DFT results

HSE06 + SOC run on Ag2GeTe3 (Cc), electrons finished: (S²σ/τ)_max at T = 300 K subject to abs(S) ≥ 100 μV/K = 0.95 ×10¹⁰ W/(m K² s), (S²σ/τ)_max at T = 600 K subject to abs(S) ≥ 100 μV/K = 17 ×10¹⁰ W/(m K² s)
r2SCAN+rVV10 and r2SCAN run on tetragonal Cl4STl6 (P4/mnc) finished: electron Fröhlich coupling constant = 1.72, electron polaron stabilization energy = 39 meV, polaron mass for electrons = 0.46 m0, αh = 1.91, h⁺ polaron binding energy = 43 meV, polaron-renormalised hole mass = 0.48 m0
r²SCAN run on LaPt4In (F-43m) (remark: has imaginary modes; without LO-TO splitting) finished: ω_max(Γ) = 218 cm-1
r²SCAN run on TmAl (Pbcm) finished: phonon energy at 50% accumulation of the 77 K electrical resistivity = 10 meV
r²SCAN run on 3R-AgInO2 finished: static dielectric constant = 8.5
r²SCAN run on monoclinic B2La5N6 (C2/m) finished: ħω_p = 1.9 eV, Fermi velocity vF (rms) = 0.49 ×10⁶ m/s, spin-summed density of states at the Fermi energy = 0.09 per eV per atom, electron-phonon coupling parameter λep = 0.24, transport e-ph coupling strength (λtr) = 0.21, λtr-weighted median phonon energy = 28 meV
r²SCAN run on cubic GeMn4Se8 (F-43m) finished: average frequency weighted by the Mn partial VDOS = 180 cm-1, average frequency weighted by the Ge partial VDOS = 160 cm-1, average frequency weighted by the Se partial VDOS = 121 cm-1
r²SCAN run on orthorhombic CaMg2O7Ti2 (Cmc2_1), T = 300 K finished: lattice thermal conductivity = 4.1 W/(m·K), κL (isotopically pure) = 4.1 W/(m·K), lattice thermal conductivity including grain-boundary scattering (100 nm grains) = 3.3 W/(m·K), phonon thermal diffusivity Dph = 1.4 mm²/s, isochoric volumetric heat capacity = 2.96 MJ/(m³ K), heat-capacity-weighted relative anharmonic linewidth (% of phonon frequency) = 3.3